Calculated properties

crystal & symmetry & method & formation energy [eV per atom] & experiment \\
\hline
strontium zirconium nitride (SrZrN2) & R-3m, #166 & DFT-r2SCAN & -1.56 & - \\
Mg13ZnGe14Sb27P & P1 & HSEsol & -0.11 & - \\
Ir-Ga compound Ir15Ga16 & R-3m, #166 & DFT-r2SCAN & -0.45 & - \\
chalcopyrite BeCN2 & - & r2SCAN+rVV10 & -0.54 & - \\
Co4Ge3As & R3, #146 & DFT-r2SCAN & 0.04 & - \\
Na7AuSi4O12 & P1, #1 & DFT-r2SCAN & -2.37 & - \\
RbLa7Al4Si4As2Te2 & R-3m, #166 & r2SCAN+rVV10 & -1.12 & - \\
PbO (lead monoxide) & I4/mmm, #139 & DFT-r2SCAN & -1.21 & PbO (litharge, P4/nmm): formation enthalpy -219 kJ/mol, or -1.135 eV/atom (298 K) \\
ordered AcAs0.25P0.75 & Pm-3m, #221 & r2SCAN+rVV10 & -1.75 & - \\
silver zinc rhodium oxide (AgZn2RhO4) & P-3m1, #164 & DFT-HSE06 & -1.09 & - \\
CrWO6 & P21/c & r2SCAN+rVV10 & -1.96 & - \\
CsDySeS & R3m, #160 & r2SCAN+rVV10 & -2.10 & - \\
Mg20Sb13 & R-3m & r2SCAN+rVV10 & -0.37 & - \\
ThSiS4 & I-42d, #122 & DFT-r2SCAN & -1.50 & - \\
Ca2AlAsO6 & P21/c & DFT-r2SCAN & -2.72 & - \\
radium hafnium sulfide (RaHfS3) & P63/mmc, #194 & r2SCAN+rVV10 & -2.10 & - \\
lanthanum niobium rhenium oxide (La12Nb3ReO28) & Pm, #6 & DFT-HSE06 & -3.31 & - \\
LiHgBO3 & C2/c & DFT-r2SCAN & -1.80 & - \\
rhodium platinum germanide (RhPt6Ge) & Fm-3m, #225 & DFT-r2SCAN & -0.12 & - \\
Ca2Sc2O5 & Pnma & DFT-r2SCAN & -3.52 & - \\
lead zirconium technetium oxide (Pb2ZrTcO6) & P21/c, #14 & DFT-r2SCAN & -2.10 & - \\
Cs2UO4 (cesium monouranate) & Pnma, #62 & r2SCAN+rVV10 & -2.71 & Cs2UO4 (I4/mmm): formation enthalpy -1928.5 kJ/mol, or -2.8554 eV/atom (powder, 298.15 K, from HF cycle, solution calorimetry) \\
NiGe(OH)6 & P21, #4 & r2SCAN+U & -1.32 & - \\
barium hafnium zirconium nitride (Ba2HfZrN4) & Pmma, #51 & DFT-r2SCAN & -1.55 & - \\